Fr2GeH6 (Fm-3m), gap: HSE06, wavelength: 589, thickness: 500 / r2SCAN with independent particles and HSE06's gap / ion-clamped dielectric constant within the independent-particle approximation (IPA) 3.34